Simulation summary

| crystal | symmetry | system | functional | remark | result |
|---|---|---|---|---|---|
| KCuCr2O4 | P-3m1 | - | r2SCAN+U | - | maximum local magnetic moment 2.46 μ_B; μ_0M 0.00 T; energy advantage of parallel spin alignment over the best alternative arrangement -2 meV per magnetic atom |
| Ca2PbHfSi2O10 | P-1 | - | DFT-r2SCAN | - | modulus of elasticity in shear 65 GPa; modulus of elasticity in tension 165 GPa |
| TaMoB2 | Amm2 | - | DFT-r2SCAN | - | formation energy from the elements -0.71 eV/atom |
| Pt4Br5F11 | P1 | - | r2SCAN+rVV10 | - | atomic volume 17.3 Å³/atom |
| ScHfFe3Al | P6_3mc | - | DFT-r2SCAN | - | atomic volume 15.0 Å³/atom |
| Ni8CuZn2Si12P | F-43m | - | DFT-PBEsol | - | net spin moment 0.00 μB/atom |
| NbSb | P4/n | - | DFT-r2SCAN | - | modulus of elasticity in shear 48 GPa; modulus of elasticity in tension 123 GPa |
| Li10Mg(PO4)4 | Pm | - | DFT-HSE06 | - | crystal density 2.51 g cm⁻³; signed distance to the hull of all other phases (positive above) 36 meV atom⁻¹ |
| B2O3 | I4/mcm | - | DFT-r2SCAN | - | net spin moment 0.00 μB/atom |
| Rb(HNO3)3(NO3) | P6_3 | - | DFT-HSE06 | - | calculated band gap 5.44 eV |
| CuMgHgInTe4 | I-4 | - | DFT-HSE06 | - | net spin moment 0.00 μB/atom |
| double perovskite Ba2CaTeO6(1 0 0) | - | - | DFT-r2SCAN | - | specific surface energy 1.18 J/m^2 |
| InSbSe3(0 0 1) | Pnma | - | HSE06, as a correction to r2SCAN+rVV10 | - | IP (HSE06) 5.90 eV; E_vac − E_CBM (HSE06, most stable face) 4.41 eV |
| Li16Zn8Al16Se37S2(1 -1 1) | P1 | - | r2SCAN+rVV10 | - | specific surface energy 0.68 J/m^2 |
| Hf2ZnBi2 | I4/mmm | - | r2SCAN+rVV10 | - | atomic volume 24.0 Å³/atom |
| IrS | P42/mmc | (112) surface | r2SCAN+rVV10 | perhaps lowered by a distortion | specific surface energy 0.79 J/m^2 |
| Y3Pd5 | Cmcm | - | DFT-r2SCAN | - | modulus of elasticity in shear 26 GPa; modulus of elasticity in tension 71 GPa |
| Mg3BeGa5(10-10) | P321 | - | DFT-r2SCAN | - | specific surface energy 0.95 J/m^2 |
| IrPd12Pt3Sb16 | P-3m1 | - | DFT-r2SCAN | - | atomic volume 20.6 Å³/atom |
| Co3Pd | P4/nmm | - | DFT-r2SCAN | - | crystal density 9.87 g cm⁻³; signed distance to the hull of all other phases (positive above) 36 meV atom⁻¹; energy of cohesion 4.54 eV/atom; electronic density of states at the Fermi level N(E_F) 0.75 per eV per atom |
| MoHg7As6P7 | R3 | - | DFT-HSE06 | - | calculated band gap 0.37 eV |
| In2Si2O7 | P2_1/c | - | derived from a search for surface states (r2SCAN) | - | surface band gap as a percentage of the bulk gap at the semi-local level 83 % |
| MgS5Cl4 | P1 | - | r2SCAN+rVV10 | - | net spin moment 0.00 μB/atom |
| Li7Sr4CuSi4O16 | P-4 | - | DFT-r2SCAN | - | modulus of elasticity in shear 51 GPa; modulus of elasticity in tension 131 GPa |